Calculated properties

Within HISS, a regular Si-Si bond with added H and Cl near the interface of SiO2 on Si0.75Ge0.25(001) strained to Si (at a depth of 1.6 Å in the Si₀.₇₅Ge₀.₂₅ from interface 1) (remark: one site in one model; shallow levels aren't counted) is found to have a defect charge q stable over the whole Si₀.₇₅Ge₀.₂₅ bandgap of 0.00 e.